Simulation summary

wurtzite AlN [P63mc], Li on Al's site next to Ti on Al's site, charge -2, spin 1/2, about Cs symmetry, nucleus: N with 2 Al at 1.82 Å, 1 Ti at 1.86 Å and 1 Li at 2.08 Å, 1.86 Å from the atom with the most spin | r²SCAN on HSE06 geometries (remark: in a test radical the isotropic part was over 25% off the all-electron value) | isotropic part of the nitrogen-14 hyperfine tensor: -4.76 MHz | ¹⁴N dipolar HFCC A_dip (A∥ = A_iso + 2A_dip): -0.61 MHz